α-cristobalite SiO2(101) surface with 4.9 single silanol groups per nm², band of the O-H stretch of OH bonded to Si (2 modes per cell) at the reacting site before the step O-H* + SiMe2(NMe2)2 → O-SiMe(NMe2)2* + CH4, simulation cell of 1.6 nm² by rev-vdW-DF2 (remark: not checked against measurements) → IIR per cell (E ⊥ surface) 5.4 km/mol
gas-phase dissociative ionization e⁻ + 4-MeC6H4NH2 → C7H8N⁺ (SMILES Cc1ccc([NH])cc1) + H + 2 e⁻, parent molecule: 4-methylaniline by B2GP-PLYP-D3(BJ)//ωB97X-D3(BJ) (remark: this method's mean absolute error is over its lab check's limit) → thermodynamic threshold (T = 0 K) 11.32 eV
a-InGaZnO4, O atom (bonded to 2 In and 2 Ga; 3.12 Å from the defect) at an O vacancy holding one H (charge +1; as H on metal; the missing O was bonded to 3 In and 1 Zn; nearest metals Zn at 1.8 Å, In at 2.2 Å, In at 2.3 Å, In at 2.5 Å and Zn at 3.0 Å) by DFT-r2SCAN (remark: such values missed their lab check; a learned potential made the glass) → ¹⁷O C_Q 3.06 MHz, ηQ 0.31
atomic H adlayer on Mo(110), A = 1.12 nm² by optB88-vdW//rev-vdW-DF2 → E_f per adsorbate at 15.2 nm⁻² (average, referenced to H2(g)) -0.62 eV, E_f per adsorbate at 16.9 nm⁻² (average, referenced to H2(g)) -0.56 eV
clean anatase TiO2(001), etch step CH3F(g) → CH3 (on 1 O) + F (on 1 Ti) (CH3F breaking its C-F bond), cell area 1.28 nm² by ωB97M-V//r²SCAN+rVV10 (remark: not checked against measurements) → ΔE_ads before reaction (negative if bound) -0.76 eV, reaction energy with the separated reactants as the zero of energy -2.51 eV
Al/Co-terminated CoAl(110) with adsorbed AlCl2I by detailed balance with unit sticking on RPBE//rev-vdW-DF2 (remark: the same calculation in rev-vdW-DF2 missed its lab check on binding energies; a pose with a barely broken bond is lower; some starts fell apart, so it may be short-lived) → log10(kd/s⁻¹) for desorption at 200 °C 2.9, log10(kd/s⁻¹) for desorption at 300 °C 5.3, log10(kd/s⁻¹) for desorption at 400 °C 6.9
Cl-covered Si(110) surface, band of the Si-Cl stretch of Cl bonded to Si (one mode per cell) at the reacting site before the step H(g) + Cl* → HCl(g) (at a surface Si atom), simulation cell of 1.3 nm² by DFT-PBEsol → harmonic vibrational wavenumber ν̃ 545 cm⁻¹
aqueous oxidation of the Si-Si bond of SiH3-SiH3 (a cluster model of silicon) by H2O2 with HF, one-step oxidation mechanism, with 3 additional explicit waters, etchant as a preformed complex at 1 M by PBE0-D3(BJ)/SMD//B3LYP-D4 (remark: this method missed its lab check; the change with temperature is unreliable) → lg(k/s⁻¹) per bond from Eyring theory at 80 °C and c(preassociated etchant) = 1 mol/L -5.8
gas-phase reaction CH3CHNH → CH3CN + H2 by r²SCAN-D4//PBE0-D3(BJ) (remark: not checked against measurements) → ΔrH(298 K) 46.6 kJ/mol
gas-phase dissociative electron attachment e⁻ + ZnMe(NEtMe) → ZnMe + NEtMe⁻ by PBE0-D3(BJ)//ωB97X-D3(BJ) (remark: not checked against measurements) → thermodynamic threshold (T = 0 K) 2.35 eV
elementary step MoF5* + H* → MoF4* + HF* on hexagonal MoSi2(10-11) with Si termination by RPBE//rev-vdW-DF2 (remark: this method puts whole depositions too far uphill; the surface itself rearranges) → ΔE of reaction with adsorbates at infinite separation 0.64 eV
clean TiN(100), reaction MoO2Cl2 → MoO2Cl* + Cl* at a full inhibitor layer of trichloro(propyl)silane (bound by Si(nPr)Cl3 → SiC3H7Cl2* + Cl*; 1.7 per nm²), less one molecule per cell,, supercell area of 1.78 nm² by r²SCAN+rVV10 (remark: its electronic state is in doubt) → partial charge of the reacting Ti atom at the transition state from Bader analysis 1.93 e, partial charge of the reacting Mo atom at the transition state from Bader analysis 1.76 e, partial charge of the reacting Cl atom at the transition state from Bader analysis -0.67 e